NiCoCaSi2 [I-4m2, tetragonal], (100) surface plane, 7.7 Å film
functional: optB86b-vdW
remark: doubtful: it includes the strain energy of another functional's geometry
surface energy: 1.8 J/m2

SnIn3 [I4/mmm, tetragonal], (100) surface plane, 9.4 Å film
functional: DFT (PBEsol)
surface energy: 0.5 J/m2